DFT results

When InAlP2 (P-4m2) with Mg on 3.12% of the In sites (3.4×10²⁰ cm⁻³) (ordered alloy, periodic array of neutral dopants, at the undoped r2SCAN lattice, no spin-orbit coupling) is calculated with TASK on r2SCAN geometries (remark: not checked against measurements), the energy of the conduction valley at 0.21 of the way from Γ to Z relative to the band edge (undoped host) is 0.109 eV, the change on doping in the energy of the conduction valley at 0.21 of the way from Γ to Z relative to the band edge is -0.006 eV, the energy of the conduction valley at R relative to the band edge (undoped host) is 0.103 eV and the change on doping in the energy of the conduction valley at R relative to the band edge is 0.005 eV.